Relaxed structures from a DFT study of the recoil ejection of NH3 from the surface of a rearranged form of amorphous Si3N4 with NH2 and NH, then modified (added HF: 5.2 per nm²)

They can include metastable forms, forms that only their symmetry keeps from distorting, and reference structures, such as a clean host or a free molecule. Many lattices were held, and may come from another functional. Learned potentials proposed many of the starting structures, and made any amorphous part.

A slab (6 F, 34 H, 46 N and 31 Si atoms), relaxed in r2SCAN with the first 39 atoms held:
117
Lattice="10.7284 0 0 0.5929 10.8538 0 0 0 25.9" pbc="T T F"
H 2.188 4.547 2
H 5.754 2.33 2.18
H 10.494 4.261 2.169
H 3.997 7.335 2.398
H 6.981 8.052 2.417
H 3.483 2.948 2.589
H 6.258 10.457 2.727
H 5.228 4.859 2.786
Si 1.007 4.577 2.898
H 1.956 8.568 3.009
H 10.335 1.802 3.178
N 3.734 6.919 3.282
Si 5.192 1.868 3.478
N 3.711 2.662 3.536
N 8.811 6.255 3.483
H 2.967 10.382 3.474
N 5.474 0.144 3.553
H 8.732 0.884 3.606
H 11.187 8.916 3.608
N 0.959 6.191 3.706
Si 7.428 7.49 3.714
N 8.138 0.096 3.828
Si 4.791 5.75 3.882
Si 2.231 7.385 3.867
N 10.335 8.554 4.019
N 1.193 3.546 4.276
Si 10.277 6.88 4.401
N 3.258 10.443 4.433
Si 10.619 2.415 4.501
N 6.178 6.616 4.522
Si 6.697 0.455 4.707
N 6.376 2.136 4.84
Si 2.889 3.427 4.774
Si 9.291 9.658 4.783
Si 8.696 4.95 4.914
N 7.897 8.588 4.904
N 9.094 3.269 4.985
N 3.942 4.813 5.137
N 2.371 7.853 5.543
Si 2.072 0.785 5.523
N 0.404 1.179 5.467
Si 7.563 2.963 5.788
N 9.839 5.937 5.794
Si 3.304 9.303 5.767
N 7.283 4.691 5.926
N 3.004 2.166 5.963
Si 6.466 6.197 6.224
Si 6.701 8.981 6.155
N 4.939 8.912 6.3
N 7.207 10.643 6.323
N 9.864 10.229 6.452
Si 0.093 0.126 6.813
N 2.367 10.424 6.766
Si 4.002 4.994 6.853
N 8.215 2.024 7.128
Si 1.964 6.953 7.117
N 7.158 7.603 7.145
N 5.055 6.268 7.231
Si 7.985 0.271 7.281
N 2.352 5.235 7.262
Si 10.075 5.594 7.436
H 5.181 0.533 7.497
Si 3.608 2.222 7.591
N 4.638 3.584 7.573
N 10.634 3.967 7.785
Si 4.696 7.927 7.76
N 0.404 6.905 7.906
N 4.408 0.823 8.105
Si 9.638 2.543 8.068
N 3.032 7.803 8.139
N 10.638 1.134 8.233
H 5.213 3.739 8.395
Si 1.553 4.129 8.404
N 8.666 5.705 8.398
N 2.261 2.557 8.609
Si 7.893 7.189 8.633
H 2.671 8.61 8.64
N 7.643 0.04 8.946
F 0.736 9.293 8.923
N 5.212 8.997 9.045
H 8.688 5.119 9.231
Si 10.689 7.914 9.231
H 7.31 0.922 9.335
Si 1.301 1.294 9.324
N 9.019 8.298 9.286
Si 4.61 10.597 9.349
F 8.978 2.845 9.527
N 2.945 10.837 9.693
F 6.788 6.878 9.768
H 5.714 8.629 9.847
N 1.59 4.747 9.997
Si 8.611 9.749 10.141
H 1.499 5.739 10.199
H 2.585 10.252 10.447
H 2.23 4.291 10.634
F 4.774 0.134 10.72
N 0.581 1.665 10.841
N 0.528 7.458 10.776
H 10.51 2.285 10.894
H 9.859 0.149 11.036
H 10.314 4.682 10.965
F 7.355 9.278 11.039
H 3.747 7.71 11.052
H 1.393 7.946 11.055
N 9.693 10.363 11.263
N 9.728 5.306 11.516
H 1.203 1.824 11.626
N 3.29 8.291 11.754
H 9.004 4.825 12.033
Si 10.442 6.724 12.098
H 3.988 8.968 12.06
H 9.864 9.838 12.113
H 3.088 7.693 12.553
H 8.386 7.859 12.627
N 9.315 7.651 12.967
F 0.907 6.507 13.168
H 9.404 7.789 13.964
